Within DFT-r2SCAN, Al₀.₇₅Sc₀.₂₅N:B (4.17 cat%), layered hexagonal structure with the layers fixed flat (stress-free, one quasi-random Al34Sc12B2N48 cell) (remark: not checked against measurements) is found to have a cell parameter a of 3.352 Å and a unit-cell edge c of 4.326 Å. the reaction [Ru(NO₃)₂(H₂O)₄]⁺ + NO₃⁻ ⇌ [Ru(NO₃)₃(H₂O)₃] + H₂O in water (ligand, in any protonation state: nitrate) was studied in ωB97M-V/C-PCM//B3LYP-D4 with no outer waters (remark: the same calculation in ωB97M-V/SMD missed its lab check), where its common logarithm of the equilibrium binding constant at 25 °C equals 7.5. Within DFT (LDA), Ge-alloyed CaTiO₃ perovskite with 1 Ge on the Ti sublattice per 8 formula units (stress-free, space group P-1, pseudocubic axes a ≤ b ≤ c, single domain at 0 K and fixed strain) (remark: the same calculation in r2SCAN+rVV10 missed its lab check; functionals disagree over twofold along one direction; r2SCAN+rVV10 overestimates undoped CaTiO3's permittivity) is found to have a lowest eigenvalue of ε(0) of 102, an intermediate principal value of the static permittivity tensor of 122 and a static dielectric constant κ along the highest-permittivity principal axis of 131. Within LAK on r2SCAN geometries, an O atom (bonded to 2 Ga and 1 Zn; 3.44 Å from the defect) at interstitial H (charge -1; as a hydroxyl; nearest metals Zn at 2.4 Å, Zn at 2.4 Å, Ga at 2.5 Å, In at 2.9 Å and Ga at 2.9 Å) in low-density amorphous InGaZnO₄ (5.53 g/cm³) (remark: such values missed their lab check; a learned potential made the glass; metals trap two of the electrons, and in HSE06 such forms are almost never as stable as charge +1; includes a lasting rearrangement of the glass) is found to have a ¹⁷O quadrupole coupling constant (C_Q) of 4.18 MHz.